We ran a tunnelling model on HSE06 + spin-orbit coupling on the P impurity occupying Si site 1 in layer 3 of an amorphous Ti0.50(Si,Ge)0.50 contact to Si0.5Ge0.5 (1 Ge and 3 Si neighbors, wide sample 10) and found that its log₁₀ of the contact resistance-area product in Ω·cm² is -9.03. When chemisorbed O on 1 ML of Tc on Pt-covered Pd(111) is calculated with HSE06 (our DFT code, cutoff ev: 520, free layers: 2, k points: 12, layers: 4), the oxygen adsorption energy (θ = 1/4 ML) is -3.96 eV and the work function shift at 1/4 ML coverage is -0.09 eV. We ran HSE06 (VASP, on relaxed structures, arrangements: 3, test path: True) on Pb hopping along O-Ge(for Si⁴⁺)-O at a Si(001)/SiO2 interface, model A (around 8: Si-O-Si 134° and 125°) and found that its E_mig is 0.25 eV. When Se for Si in plane 1 (site 2, with 2 Ti and 3 Si as neighbours) at a contact of amorphous Ti0.50Si0.50 on Si, sample 13 is calculated with r2SCAN (our DFT code, on VASP's structure), the dopant segregation energy referenced to the bulk is -1.48 eV and the electron Schottky barrier shift ΔφBn is -0.160 eV. We ran r2SCAN (VASP, relaxed, k points: 4, spin orbit: False) on the tin impurity replacing the silicon atom at site 2 (surrounded by 4 Si) in atomic layer 4 of sample 3 of an amorphous Ti0.33(Si,Ge)0.67 contact to Si0.5Ge0.5 and found that its dopant segregation energy referenced to the bulk is 0.15 eV, its electron Schottky barrier shift ΔφBn is -0.025 eV and its ΔV (doped − undoped) is 7.65 Å^3. When the P-doped a-Ti0.50Si0.50/Si contact (wide sample 4, dopant on Si site 6 in plane 1, coordination: 4 Ti + 3 Si) is calculated with r2SCAN (VASP, relaxed, k points: 3), the dopant segregation energy referenced to the bulk is -0.84 eV, the electron Schottky barrier shift ΔφBn is -0.008 eV and the ΔV (doped − undoped) is 1.39 Å^3. We ran the mean of r2SCAN and BEEF-vdW on oxygen on V(110) at -2% strain and found that its oxygen adsorption energy (θ = 1/4 ML) is -5.08 eV, its differential O chemisorption energy (1/4 → 1/2 ML) is -4.40 eV, its adsorption energy E_ads of the O added between 1/2 and 1 ML is -3.33 eV, its work function shift at 1/4 ML coverage is -0.21 eV, its O–surface stretching frequency at 1/4 ML is 507 cm^-1 and its E(swapped) − E(unswapped) for the top two layers under oxygen is 0.00 eV atom⁻¹. We ran HSE06 (our DFT code, on a learned potential's structure, mesh ang: 24) on a Σ3(112) boundary in tungsten, modeled in a 3-fold cell, with H occupying interstitial void 1 and Si substituting for W at the roomy site and found that its average segregation energy per defect is -0.3 eV and its grain-boundary energy γGB is 0.74 J/m². When the reaction in which SiH2 inserts into the bond between H3Si and OH is calculated with ωB97M-V (PySCF), the E(separated reactants) − E(complex) is 62.57 kJ/mol. When the As hop along Si2+–O–Si4+ (Si(001)/SiO2 interface, model B, crossing 21, θ(Si–O–Si) = 150°, ε = -1.2%) is calculated with PET-MAD (a learned potential), the ΔE of the hop is 0.430 eV. We ran HSE06 + spin-orbit coupling on B for Si in plane 1 (site 1, with 4 Si as neighbours) at a contact of amorphous Ni0.50Si0.50 on Si, sample 3 and found that its dopant segregation energy referenced to the bulk is -0.46 eV and its electron Schottky barrier shift ΔφBn is 0.049 eV. We ran r2SCAN (our DFT code, on a learned potential's structure, grain ang: 15, mesh ang: 48, relaxed ang: 10) on the Ir Σ5(210) GB with Si inserted into cavity 1 and found that its average segregation energy per defect is -1.54 eV. When oxygen on a monolayer of Ru on Ag(111) at -3% strain is calculated with HSE06 (our DFT code, free layers: 3, k points: 12, layers: 6), the oxygen adsorption energy (θ = 1/4 ML) is -3.86 eV and the work function shift at 1/4 ML coverage is -0.31 eV. When O on Ir(111) exposed to 30 L O2 at 200 K is calculated with kinetic Monte Carlo on BEEF-vdW (VASP, hop ceiling: 0.01), the oxygen surface coverage is 0.51 ML. We ran r2SCAN (VASP, relaxed, k points: 6) on the Ga-for-Ge substitution at plane 5, site 3 (1 Ge + 3 Si coordination) in a-Ti0.50(Si,Ge)0.50-on-Si0.5Ge0.5 contact sample 4 and found that its dopant segregation energy referenced to the bulk is -0.26 eV, its electron Schottky barrier shift ΔφBn is 0.701 eV and its ΔV (doped − undoped) is -1.63 Å^3. When O* on the Tc monolayer of Tc/Ir/Re(0001) with +6% applied strain is calculated with HSE06 (our DFT code), the oxygen adsorption energy (θ = 1/4 ML) is -3.91 eV and the work function shift at 1/4 ML coverage is 0.18 eV. We ran r2SCAN (VASP, four layers) on O on Cu(111) under +2.7% strain and found that its oxygen adsorption energy (θ = 1/4 ML) is -1.84 eV and its differential O chemisorption energy (1/4 → 1/2 ML) is -0.58 eV. When the C-for-Ge substitution at plane 2, site 3 (2 Ge + 2 Si coordination) in a-Ti0.62(Si,Ge)0.38-on-Si0.5Ge0.5 contact sample 1 is calculated with HSE06 + spin-orbit coupling, the dopant segregation energy referenced to the bulk is -0.08 eV and the electron Schottky barrier shift ΔφBn is -0.07 eV. We ran r2SCAN on the In-for-Si substitution at plane 3, site 1 (4-fold coordinated by Si) in a-Ti0.50Si0.50-on-Si contact sample 11 and found that its ΔV (doped − undoped) is 2.58 Å^3, its E_res after dopant removal is 0.00081 eV and its unsigned residual change in volume following dopant removal is 0.11 Å^3. We ran kinetic Monte Carlo on the mean of r2SCAN and BEEF-vdW on O on Co(0001) exposed to 3 L O2 at 350 K (remark: a bulk oxide is more stable) and found that its oxygen surface coverage is 0.27 ML. We ran PET-MAD (a learned potential) on the C diffusion step along O-Si⁴⁺-O in a-SiO2 (model A, site 79, θ(Si-O-Si) = 137°, 138°) and found that its ΔE of the hop is 0.120 eV and its E_mig is 2.38 eV. We ran r2SCAN on a Σ5(310) grain boundary in Cu with O in hole 1 and O in hole 2 and O in hole 3 and found that its average segregation energy per defect is -1.21 eV, its grain-boundary energy γGB is -1.92 J/m² and its excess volume ΔV/A is 1.48 Å. When a (11-21) grain boundary in Ru with O in hole 3 is calculated with r2SCAN, the average segregation energy per defect is -0.87 eV, the grain-boundary energy γGB is 0.36 J/m², the excess volume ΔV/A is 0.446 Å and the resistance-area product is 0.761 fΩ m². When a Σ3(112) grain boundary in W with Si in hole 1 is calculated with r2SCAN (CP2K, on a learned potential's structure, mesh ang: 28, transmission mesh ang: 130), the resistance-area product is 1.844 fΩ m². When the Ru (10-14) grain boundary (structure 2) with C at interstitial site 3 is calculated with r2SCAN, the average segregation energy per defect is -1.26 eV and the excess volume ΔV/A is 0.435 Å. When the Ga-for-Si substitution at plane 2, site 2 (4-fold coordinated by Si) in a-Ni0.50Si0.50-on-Si contact sample 3 is calculated with r2SCAN, the ΔV (doped − undoped) is 0.248 Å^3, the E_res after dopant removal is 0.00035 eV and the unsigned residual change in volume following dopant removal is 0.023 Å^3. When the reaction in which CCl(NH2) inserts into the bond between H3Si and SiH3 is calculated with CCSD(T) (Psi4, jul-cc-pV(D+d)Z), the insertion activation energy ΔE‡ is 55.26 kJ/mol. We ran r2SCAN on P substituting for Si in atomic layer 2 of the interface between amorphous Co0.50Si0.50 and Si (site 2, coordinated by 1 Co and 4 Si, sample 1) and found that its ΔV (doped − undoped) is -0.851 Å^3, its E_res after dopant removal is -7e-05 eV and its unsigned residual change in volume following dopant removal is 0.028 Å^3. We ran r2SCAN on a Σ11(332) GB in Ir with interstitial P (site 2) and substitutional Cl (compressed site) and found that its average segregation energy per defect is -1.98 eV, its grain-boundary energy γGB is -0.36 J/m², its excess volume ΔV/A is 1.21 Å and its resistance-area product is 0.886 fΩ m². We ran r2SCAN (our DFT code, on VASP's structure, force limit: 0.015, k points: 3) on S for Si in the film (site 1, with 2 Ti and 4 Si as neighbours) at a contact of amorphous Ti0.50Si0.50 on Si, wide sample 4 and found that its dopant segregation energy referenced to the bulk is -3.17 eV and its electron Schottky barrier shift ΔφBn is 0.083 eV. We ran r2SCAN (our DFT code, unrelaxed) on As substituting for Ge in an amorphous Ti0.50(Si,Ge)0.50 contact film on Si0.5Ge0.5 (sample 7, site 3, 1 Ti and 3 Si neighbors) and found that its dopant segregation energy referenced to the bulk is -0.93 eV and its electron Schottky barrier shift ΔφBn is -0.109 eV. We ran r2SCAN (VASP, hop ceiling: 0.3) on O on Ni(111) exposed to 106 L O2 at 400 K and found that its differential E_ads(O) at final coverage is -1.40 eV and its adsorption energy averaged over all adsorbed O atoms is -2.18 eV.